Relaxed structures from a DFT study of P on Se's site at the I2 stacking fault on (0001) in CdSe (P63mc)

They can include metastable forms, forms that only their symmetry keeps from distorting, and reference structures, such as a clean host or a free molecule. Many lattices were held, and may come from another functional. Learned potentials proposed many of the starting structures, and made any amorphous part.

A periodic cell with the fault and a point defect at one site (96 Cd, 1 P and 95 Se atoms, charge -1), relaxed in r2SCAN:
192
Lattice="13.0401 -7.5287 0 0 15.0574 0 -2.1733 -1.2548 28.355" pbc="T T T"
Se 6.517 -3.769 2.667
Se 10.866 -3.77 2.651
Se -0.008 -0.006 2.656
Se 4.349 -0.007 2.656
Se 8.691 -0.004 2.667
Se 2.17 3.767 2.656
Se 6.514 3.759 2.652
Se 10.864 3.76 2.666
Se -0.004 7.526 2.667
Se 4.344 7.526 2.666
Se 8.69 7.526 2.666
Se 2.17 11.293 2.652
Cd 10.876 -6.281 3.524
Cd 4.34 -2.501 3.524
Cd 8.697 -2.518 3.524
Cd 6.504 1.248 3.523
Cd 2.171 1.251 3.509
Cd 10.863 1.251 3.532
Cd 0.006 5.006 3.524
Cd 4.335 5.006 3.523
Cd 8.684 5.012 3.523
Cd 2.17 8.787 3.524
Cd 6.517 8.779 3.532
Cd 0 12.557 3.524
Se 10.861 -6.276 6.202
Se 4.343 -2.516 6.202
Se 8.691 -2.514 6.2
Se 2.169 1.251 6.196
Se 6.518 1.253 6.201
Se 10.862 1.251 6.205
Se -0.006 5.017 6.202
Se 4.345 5.016 6.201
Se 8.688 5.015 6.199
Se 2.169 8.781 6.2
Se 6.516 8.78 6.205
Se -0.004 12.541 6.202
Cd 6.516 -3.767 7.074
Cd 10.863 -3.768 7.076
Cd -0.002 -0.003 7.065
Cd 4.34 -0.002 7.066
Cd 8.687 -0.005 7.073
Cd 2.169 3.758 7.066
Cd 6.515 3.76 7.076
Cd 10.862 3.762 7.073
Cd -0.003 7.525 7.074
Cd 4.341 7.524 7.074
Cd 8.69 7.524 7.074
Cd 2.17 11.29 7.076
Se 6.521 -3.766 9.746
Se 10.866 -3.765 9.747
Se -0.002 -0.001 9.74
Se 4.346 -0.002 9.741
Se 8.692 -0.002 9.746
Se 2.171 3.764 9.741
Se 6.517 3.763 9.748
Se 10.864 3.764 9.745
Se -0.001 7.53 9.746
Se 4.344 7.528 9.746
Se 8.691 7.526 9.745
Se 2.173 11.293 9.747
Cd 10.866 -6.276 10.619
Cd 4.347 -2.51 10.621
Cd 8.693 -2.51 10.625
Cd 2.172 1.254 10.615
Cd 6.517 1.252 10.621
Cd 10.864 1.254 10.622
Cd 0 5.02 10.621
Cd 4.342 5.018 10.622
Cd 8.69 5.017 10.623
Cd 2.173 8.784 10.625
Cd 6.518 8.782 10.622
Cd -0.002 12.549 10.619
Se 10.869 -6.271 13.285
Se 4.352 -2.508 13.288
Se 8.697 -2.506 13.291
Se 2.176 1.258 13.283
Se 6.521 1.255 13.288
Se 10.867 1.259 13.289
Se 0.002 5.026 13.288
Se 4.346 5.023 13.289
Se 8.692 5.02 13.289
Se 2.177 8.788 13.291
Se 6.523 8.784 13.289
Se 0.002 12.551 13.285
Cd 8.696 -5.017 14.173
Cd 2.178 -1.252 14.168
Cd 6.524 -1.253 14.179
Cd 10.87 -1.249 14.178
Cd 0.003 2.515 14.168
Cd 4.348 2.512 14.172
Cd 8.693 2.511 14.178
Cd 2.175 6.279 14.179
Cd 6.52 6.276 14.178
Cd 10.867 6.276 14.169
Cd 0.002 10.042 14.173
Cd 4.352 10.041 14.178
Se 8.696 -5.014 16.835
Se 2.181 -1.252 16.829
Se 6.527 -1.252 16.841
Se 10.871 -1.247 16.84
Se 0.004 2.518 16.829
Se 4.352 2.515 16.833
Se 8.694 2.512 16.84
Se 2.177 6.282 16.841
Se 6.521 6.277 16.84
Se 10.868 6.277 16.83
Se 0.004 10.042 16.834
Se 4.354 10.042 16.84
Cd 6.526 -3.76 17.741
Cd 10.871 -3.759 17.728
Cd 0.005 0.005 17.716
Cd 4.352 0.006 17.729
Cd 8.698 0.005 17.742
Cd 2.179 3.769 17.729
Cd 6.523 3.768 17.741
Cd 10.871 3.768 17.728
Cd 0.004 7.536 17.741
Cd 4.351 7.534 17.742
Cd 8.696 7.534 17.728
Cd 2.178 11.297 17.728
Se 6.527 -3.762 20.399
Se 10.869 -3.759 20.385
Se 0.005 0.004 20.368
Se 4.353 0.006 20.385
Se 8.698 0.004 20.4
Se 2.18 3.769 20.385
Se 6.521 3.767 20.399
Se 10.871 3.766 20.385
Se 0.004 7.536 20.399
Se 4.351 7.533 20.4
Se 8.696 7.535 20.385
Se 2.177 11.295 20.385
Cd 8.704 -5.018 21.297
Cd 10.873 -1.254 21.292
Cd 2.175 -1.249 21.28
Cd 6.52 -1.25 21.292
Cd 0.004 2.511 21.28
Cd 4.345 2.511 21.297
Cd 8.7 2.517 21.292
Cd 2.176 6.274 21.292
Cd 6.529 6.279 21.292
Cd 10.875 6.28 21.278
Cd 0.005 10.05 21.297
Cd 4.348 10.046 21.292
Se 8.706 -5.024 23.95
Se 6.515 -1.253 23.946
Se 10.869 -1.258 23.946
Se 2.153 -1.242 23.92
Se 0.001 2.486 23.92
Se 8.698 2.514 23.947
Se 2.173 6.269 23.946
Se 6.527 6.276 23.946
Se 10.889 6.287 23.918
Se 4.344 10.043 23.946
Se 0.002 10.052 23.95
Se 4.337 2.504 23.951
Cd 6.529 -3.768 24.825
Cd 10.896 -3.777 24.841
Cd 4.32 -0.016 24.842
Cd 8.694 0.001 24.825
Cd 2.146 3.75 24.842
Cd 6.513 3.761 24.825
Cd 10.867 3.797 24.84
Cd 0.001 7.539 24.825
Cd 4.348 7.529 24.825
Cd 8.722 7.513 24.84
Cd 2.177 11.325 24.841
Cd 0 0.001 24.998
Se 6.531 -3.774 27.485
Se 10.891 -3.76 27.495
P -0.002 -0.002 27.482
Se 4.338 -0.028 27.496
Se 8.692 -0.002 27.485
Se 2.146 3.769 27.496
Se 6.506 3.755 27.485
Se 10.847 3.782 27.494
Se -0.002 7.542 27.485
Se 4.345 7.527 27.484
Se 8.7 7.501 27.494
Se 2.19 11.311 27.495
Cd 4.345 -5.016 28.35
Cd 8.721 -5.038 28.325
Cd -2.028 -1.172 28.305
Cd 2.026 -1.172 28.305
Cd -0.002 2.338 28.305
Cd 4.316 2.49 28.325
Cd 8.692 2.512 28.349
Cd -2.17 6.269 28.35
Cd 2.168 6.27 28.349
Cd 6.523 6.27 28.349
Cd -0.002 10.07 28.325
Cd 6.515 -1.26 28.35
